- Fe on Mo's site beside a vacancy of S in free-standing monolayer 2H-MoS2: r2SCAN+rVV10 stable defect charge q (E_F = midgap) 0.00 e
- Si(100)-(2×1) with OH-Si-Si-H dimers, all oriented the same way along the row, reaction O-H* + O-AlCl2* → (O)2AlCl* + HCl (later ligand exchange; following O-H* + AlCl3 → O-AlCl2* + HCl; the grafted Al is bonded to one O and one OH of the surface), lateral cell area of 1.18 nm²: r2SCAN+rVV10 zero-point energy correction to the activation energy -0.11 eV, zero-point energy correction to the reaction energy to the separated products -0.14 eV
- amorphous 2:1:2 indium-gallium-zinc oxide, O atom (bonded to 3 In and 1 Zn; 2.64 Å from the defect) at an O vacancy holding one H (charge +1; as H on metal; the missing O was bonded to 3 In and 1 Ga; nearest metals Ga at 1.8 Å, In at 2.4 Å, In at 2.5 Å, In at 2.5 Å and Ga at 3.6 Å): LAK on r2SCAN geometries (remark: such values missed their lab check; a learned potential made the glass) nuclear quadrupole coupling constant C_Q of ¹⁷O -1.79 MHz
- Ca/Ta co-substituted wurtzite AlN with cation-site fractions of 8.33% Ca and 4.17% Ta, zero stress, single Al42Ca4Ta2N48 SQS, lowest-energy unconstrained switching path found, 48 f.u. reversed: r2SCAN+rVV10 (remark: not checked against measurements) ferroelectric switching energy barrier 70.1 meV per formula unit
- gas-phase DEA reaction C2F5 + e⁻ → CF3CF⁻ + F, parent molecule: pentafluoroethyl radical: CCSD(T)//ωB97X-D3(BJ) (remark: not checked against measurements) thermochemical reaction threshold ΔE(0 K) 2.91 eV
- single Br atom adsorbed on a suspended h-BN monolayer: rev-vdW-DF2 (remark: the conduction band edge is a weakly bound state; such values missed their lab check) E_c − ε(0/-) 2.51 eV
- gas-phase reaction SiH3(NEt2) → SiH2 + HNEt2: CCSD(T)//PBE0-D3(BJ) (remark: not checked against measurements) enthalpy of reaction at 298 K 265.2 kJ/mol
- Al(C2H5)F2(ads) → Al(C2H5)F(ads) + F(ads) on Al-terminated γ-TiAl(110): r2SCAN+rVV10//rev-vdW-DF2 (remark: this method puts whole depositions too far uphill; the slab's lower magnetic state isn't used) ΔE_r (each adsorbed species calculated separately) 0.49 eV
- La + W system (two neutral atoms in free space), most stable electronic state found: scalar-relativistic r2SCAN HOMO eigenvalue at an interatomic distance of 1.5 Å -3.56 eV, HOMO eigenvalue at an interatomic distance of 1.6 Å -3.05 eV, HOMO eigenvalue at an interatomic distance of 1.8 Å -2.87 eV, HOMO eigenvalue at an interatomic distance of 2 Å -3.45 eV, HOMO eigenvalue at an interatomic distance of 2.2 Å -3.52 eV
- gas-phase dissociative electron attachment e⁻ + SiCl3(Me-amd) → SiCl3 + Me-amd⁻, Me-amd: N,N'-dimethylacetamidinato: PBE0-D3(BJ)//ωB97X-D3(BJ) (remark: not checked against measurements) thermochemical reaction threshold ΔE(0 K) 2.62 eV
- amorphous HfO2 on amorphous InGaZnO4, added F atom (bonded to 1 Zn at 2.00 Å, 1 Ga at 2.13 Å and 1 Hf at 2.30 Å; 0.8 Å into the amorphous InGaZnO4 from the interface) at an O vacancy with added F (charge +1; 0.8 Å into the amorphous InGaZnO4 from the interface) in a stack: PBEsol ΔSCF on HSE06 geometries (remark: atoms' shifts narrowly missed their lab check; one small model of the interface; includes a wider rearrangement of the stack; atoms move off their sites) F 1s photoelectron binding energy E_b (from the a-InGaZnO4 valence-band top, scale anchored to one experimental line) 683.40 eV
- gaseous Ge(tBu)Cl3⁺, doublet, cation of: (tert-butyl)trichlorogermane: ωB97X-D3(BJ) E_ZPE 3.396 eV